{"compound": "bare Cu(111) surface", "system": "reaction HfCl4 → HfCl3* + Cl* at a full inhibitor layer of FC6H4NH2 (bound by FC6H4NH2 → C6H5NF* + ½ H2; 5.4 per nm²), less one molecule per cell,, lateral cell area: 1.48 nm²", "method": "r2SCAN+rVV10", "remark": "the inhibitors move aside, over an unknown barrier", "Bader net atomic charge of the reacting Cu at the saddle point [e]": -0.01, "Bader net atomic charge of the reacting Hf at the saddle point [e]": 2.33, "Bader net atomic charge of the reacting Cl at the saddle point [e]": -0.62}